Computed values

According to GGA-PBEsol, Li diffusion along the coincidence interface of Rh(111) with Al-terminated α-Al2O3(0001) (matched at 3:1 surface cells, rotated by 30°, Al2O3 strained by -2.2% and -2.2%) (remark: the same calculation in r2SCAN missed its lab check; an idealized interface; the cell's two interfaces act on each other across the thin layer) has an E$_{m}$ of the Li–vacancy complex on Rh sites, ∥ [$\bar{1}$01] of 1.71 eV, an E$_{m}$ of the Li–vacancy complex on Rh sites, ∥ [1$\bar{2}$1] of 1.71 eV, a diffusion barrier of the Li interstitial or interstitialcy along [$\bar{1}$01] of 1.15 eV and a diffusion barrier of the Li interstitial or interstitialcy along [1$\bar{2}$1] of 1.15 eV.